With DFT-PBEsol, we obtain for monoclinic Ba3 Ga1 Pd3 Si2 Zn3 (Cm, monoclinic) a DOS within ~0.4 eV of EF of 0.579 states/eV per atom and a maximum phonon frequency at Γ (simulation cell) of 313.6 1/cm.
With DFT-r2SCAN, we obtain for rhombohedral Ba3 Bi2 O8 (R3̄m, rhombohedral) a hole effective mass (harmonic mean over directions) of 0.852 m_e.